Computed values

r2SCAN0 predicts that the P_O defect (site 2 of 2) in NaZnSO4F (C2/c) (1 of 16 replaced) has a calculated maximum gap around the Fermi energy of 3.572 eV, a calculated ε(lowest unoccupied) − ε(highest occupied) of 3.572 eV, a total spin magnetic moment of the cell of 1 μ_B and a maximum local spin moment of 0.408 μ_B.
DD-r2SCANH gives the Vac_S^{×} defect in In2STe2 (Cm) (calculated in a cell of 35 atoms) a calculated maximum gap around the Fermi energy of 2.292 eV and a calculated ε(lowest unoccupied) − ε(highest occupied) of 2.292 eV.